First-principles data

| compound | space group | case | method | remark | result |
|---|---|---|---|---|---|
| InNi2Np2 | P4/mbm | - | r2SCAN | not the ground state | near-Fermi-level density of states (DOS, window half-width ≈ 0.2 eV) 1.050 states/eV per atom; degree of spin polarisation around EF 44.20 %; largest local magnetic moment (spin contribution) 3.666 μ_B |
| SnIn2Au2Pd3(11-20) | R3m | 6.6 Å film | PBEsol | doubtful | near-Fermi-level density of states (DOS, window half-width ≈ 0.2 eV) 0.533 states/eV per atom |